Crystal, Symmetry, Case, Functional, Remark, Result
Al, Fm-3m, La on Al's site at the intrinsic stacking fault on (111), r2SCAN (VASP), -, Bader charge of La (on the site nearest the fault plane) 0.6 e; shortest La-Al distance (on the site nearest the fault plane) 2.980 Å; displacement of La off its site (on the site nearest the fault plane) 0.09 Å; Bader charge of La (far from the fault) 0.5 e; shortest La-Al distance (far from the fault) 2.969 Å; displacement of La off its site (far from the fault) 0.00 Å
product complex of the gas-phase ligand exchange Al(CH3CH(CH3)O)(CH3)2 + AlH3 → AlH(CH3CH(CH3)O)(CH3) + AlH2(CH3), -, multiplicity = 1, PBE0-D3(BJ)//ωB97X-D3(BJ), not checked against measurements, enthalpy at 298 K relative to the separated reactants -196.4 kJ/mol
MoSi₂ (molybdenum disilicide), I4/mmm, "vacancy-assisted Ag migration, occupying the Mo lattice site, associated with a missing Mo atom", DFT (r2SCAN), not checked against measurements; may not be converged with the cell's size, solute-vacancy binding energy (positive if they attract) 0.36 eV
monoclinic HfO2, P21/c, "Si on Hf's site next to interstitial Li, charge -1, C1 symmetry, atom: the defect's Si, with 3 O and 1 Li as neighbours", DFT (r2SCAN), -, "on-site force constant (stiffest axis, with all other atoms held) 31.3 eV/Å²; on-site force constant (middle axis, with all other atoms held) 23.9 eV/Å²; on-site force constant (softest axis, with all other atoms held) 17.5 eV/Å²"
bare Cu(111) versus amorphous HfO2 with 6.7 OH per nm², -, "initial uptake of HfCl4 after the inhibitor butylphosphonic acid (100 Pa; a layer with a one-molecule gap in each cell wherever it stays), precursor at 10 Pa", transition-state theory on optB88-vdW//r2SCAN+rVV10 (no better than guessing on published processes), "r2SCAN+rVV10 missed its lab check on sticking probabilities; first steps on ideal surfaces, not a film's selectivity; one patch of a glass that a learned potential made; this approach missed its lab check on selectivity; uptake on Cu(111) is rough; uptake on HfO2 may be too high", log10 of the uptake rate on Cu(111) over that on HfO2 (150 °C) -10.4; log10 of the uptake rate on Cu(111) over that on HfO2 (250 °C) -9.2; log10 of the uptake rate on Cu(111) over that on HfO2 (350 °C) -8.5
"TiN (100), bare", -, "reaction [C6H3N3]H* + RuO4 → [C6H3N3]ORuO2(OH)* at a full inhibitor layer of benzotriazole (bound by benzotriazole → C6H4N3* + ½ H2; 5.0 per nm²), 1.78 nm² supercell", r2SCAN+rVV10, not checked against measurements, reaction energy (from the separated reactants to the adsorbed products) -1.67 eV
alpha-quartz silica, P3₂21, "Mg–N complex (MgSi–NO), charge +2, spin 1/2, about C1 symmetry, nucleus: O with 2 Si at 1.60 to 1.63 Å, 3.7 Å from the atom with the most spin", r2SCAN on HSE06 geometries, in a test radical the isotropic part was over 25% off the all-electron value, isotropic ¹⁷O hyperfine coupling a -2.19 MHz; axial ¹⁷O hyperfine coupling b (A∥ = a + 2b) -0.44 MHz
gaseous SiPhCl3⁺, -, "doublet, cation of: trichloro(phenyl)silane", ωB97X-D3(BJ), -, Hirshfeld charge on the Si atom 0.37 e; Hirshfeld charge on the phenyl ligand 0.76 e; Hirshfeld charge on each Cl atom -0.03 e; Hirshfeld spin population on the Si atom 0.01; Hirshfeld spin population on the phenyl ligand 0.97; Hirshfeld spin population on each Cl atom 0.00